Simulation summary

CaFe2O4 (space group No. 65) by r²SCAN+U => formation energy -2.07 eV per atom [expt.: CaFe2O4 (Pnma): formation enthalpy = -1476.5 kJ/mol (298 K)]
Ta3Co2B3Te (space group C2/m) by r²SCAN+rVV10 => formation energy -0.53 eV per atom
LiHS (space group No. 5) by DFT-r2SCAN => formation energy -0.85 eV per atom [expt.: LiHS (phase not stated): formation enthalpy = -254.4 kJ/mol]
NiCrO3 (space group No. 161) by r²SCAN+U => formation energy -1.69 eV per atom
Li3Ag2F10 (space group No. 35) by DFT-r2SCAN => formation energy -1.87 eV per atom
MnRhSb (space group No. 129) by DFT-r2SCAN => formation energy -0.41 eV per atom
CsKNaSb (space group No. 216) by HSEsol => formation energy -0.47 eV per atom
YIr2P2 (space group C2) by DFT-r2SCAN => formation energy -1.06 eV per atom
LiHfOsSb (space group No. 216) by DFT-r2SCAN => formation energy -0.52 eV per atom
Mg3NiO4 (space group No. 15) by r²SCAN+U => formation energy -2.60 eV per atom
NH4Sn2I5 (space group No. 157) by DFT-r2SCAN => formation energy -0.43 eV per atom
anti-Th3P4-type Pr4As3 by DFT-r2SCAN => formation energy -1.48 eV per atom